- tetragonal TiV<sub>3</sub>Fe<sub>4</sub> (P4/mmm): r²SCAN σ<sub>abs</sub>/V for a small spherical nanoparticle in water at λ = 400–700 nm 11 μm²/μm³, σ<sub>abs</sub>/V for a small spherical nanoparticle in water at λ = 700–1350 nm 5.8 μm²/μm³
- Rh4Ir4Pt (I4/mmm): r²SCAN σ<sub>abs</sub>/V for a small spherical nanoparticle in water at λ = 400–700 nm 6.6 μm²/μm³, σ<sub>abs</sub>/V for a small spherical nanoparticle in water at λ = 700–1350 nm 1.6 μm²/μm³
- orthorhombic Y<sub>3</sub>NS<sub>2</sub> (Immm): r²SCAN σ<sub>abs</sub>/V for a small spherical nanoparticle in water at λ = 400–700 nm 37 μm²/μm³, σ<sub>abs</sub>/V for a small spherical nanoparticle in water at λ = 700–1350 nm 12 μm²/μm³
- BaMgGaGe2 (I-4m2): r²SCAN σ<sub>abs</sub>/V for a small spherical nanoparticle in water at λ = 400–700 nm 10 μm²/μm³, σ<sub>abs</sub>/V for a small spherical nanoparticle in water at λ = 700–1350 nm 6.4 μm²/μm³
- SrNi5Ge2 (Immm): r²SCAN σ<sub>abs</sub>/V for a small spherical nanoparticle in water at λ = 400–700 nm 23 μm²/μm³, σ<sub>abs</sub>/V for a small spherical nanoparticle in water at λ = 700–1350 nm 4.7 μm²/μm³
- tetragonal Ti<sub>4</sub>PdAl (P4/mmm): r²SCAN σ<sub>abs</sub>/V for a small spherical nanoparticle in water at λ = 400–700 nm 15 μm²/μm³, σ<sub>abs</sub>/V for a small spherical nanoparticle in water at λ = 700–1350 nm 3.6 μm²/μm³
- Mg3RhPt2 (P-3m1): r²SCAN σ<sub>abs</sub>/V for a small spherical nanoparticle in water at λ = 400–700 nm 20 μm²/μm³, σ<sub>abs</sub>/V for a small spherical nanoparticle in water at λ = 700–1350 nm 4.1 μm²/μm³
- cubic TiCu<sub>2</sub>Zn (F-43m): r²SCAN σ<sub>abs</sub>/V for a small spherical nanoparticle in water at λ = 400–700 nm 16 μm²/μm³, σ<sub>abs</sub>/V for a small spherical nanoparticle in water at λ = 700–1350 nm 6.0 μm²/μm³
- monoclinic Y<sub>5</sub>SiTe<sub>5</sub> (C2/m): r²SCAN+rVV10 σ<sub>abs</sub>/V for a small spherical nanoparticle in water at λ = 400–700 nm 9.4 μm²/μm³, σ<sub>abs</sub>/V for a small spherical nanoparticle in water at λ = 700–1350 nm 4.1 μm²/μm³
- Ca3InAs2N (Immm): r²SCAN σ<sub>abs</sub>/V for a small spherical nanoparticle in water at λ = 400–700 nm 4.7 μm²/μm³, σ<sub>abs</sub>/V for a small spherical nanoparticle in water at λ = 700–1350 nm 2.3 μm²/μm³
- tetragonal CrFe (P4/nmm): r²SCAN σ<sub>abs</sub>/V for a small spherical nanoparticle in water at λ = 400–700 nm 10 μm²/μm³, σ<sub>abs</sub>/V for a small spherical nanoparticle in water at λ = 700–1350 nm 3.9 μm²/μm³
- Ba3Al2Ge3 (Cmcm): r²SCAN σ<sub>abs</sub>/V for a small spherical nanoparticle in water at λ = 400–700 nm 10 μm²/μm³, σ<sub>abs</sub>/V for a small spherical nanoparticle in water at λ = 700–1350 nm 3.4 μm²/μm³
- orthorhombic SrRhPtAl<sub>5</sub> (Imm2): r²SCAN σ<sub>abs</sub>/V for a small spherical nanoparticle in water at λ = 400–700 nm 22 μm²/μm³, σ<sub>abs</sub>/V for a small spherical nanoparticle in water at λ = 700–1350 nm 4.9 μm²/μm³
- tetragonal YAu<sub>2</sub>Si<sub>2</sub> (I4/mmm): r²SCAN σ<sub>abs</sub>/V for a small spherical nanoparticle in water at λ = 400–700 nm 13 μm²/μm³, σ<sub>abs</sub>/V for a small spherical nanoparticle in water at λ = 700–1350 nm 6.2 μm²/μm³
- hexagonal SmCuPb (P6<sub>3</sub>mc): r²SCAN σ<sub>abs</sub>/V for a small spherical nanoparticle in water at λ = 400–700 nm 13 μm²/μm³, σ<sub>abs</sub>/V for a small spherical nanoparticle in water at λ = 700–1350 nm 2.8 μm²/μm³
- tetragonal Ir<sub>2</sub>MoIn (P4/mmm): r²SCAN σ<sub>abs</sub>/V for a small spherical nanoparticle in water at λ = 400–700 nm 12 μm²/μm³, σ<sub>abs</sub>/V for a small spherical nanoparticle in water at λ = 700–1350 nm 4.2 μm²/μm³